DFT results

HSE06 predicts that strontium on the hafnium site adjacent to yttrium on the hafnium site (SrHf–YHf) in monoclinic hafnium oxide (P2_1/c) has a complex binding energy (EF = Ev + Eg/2, energy cost of separating the pair) of -0.35 eV and a complex binding energy (n-type limit, EF = Ec, energy cost of separating the pair) of -0.35 eV.